Calculated properties

We ran ωB97M-V/SMD//B3LYP-D4 with no outer waters on aqueous [Ba(C2O4)(OH)(H2O)6]⁻ (distorted dodecahedral, singlet, ligand bound by 1 carboxyl O; ligand, in any protonation state: oxalate) and found that its intrinsic atomic orbital charge on Ba is 1.83 e, its intrinsic atomic orbital charge on the oxalate ligand is -1.76 e, its mean intrinsic atomic orbital charge per water ligand is -0.04 e, its intrinsic atomic orbital charge on the hydroxide ligand is -0.82 e and its intrinsic atomic orbital charge on the most positive H is 0.423 e.

When [Ba(OH)2(H2O)6] in water (distorted square antiprismatic, singlet) is calculated with ωB97M-V/SMD//B3LYP-D4 with no outer waters, the intrinsic atomic orbital charge on Ba is 1.85 e, the mean intrinsic atomic orbital charge per hydroxide ligand is -0.72 e, the mean intrinsic atomic orbital charge per water ligand is -0.07 e and the intrinsic atomic orbital charge on the most positive H is 0.425 e.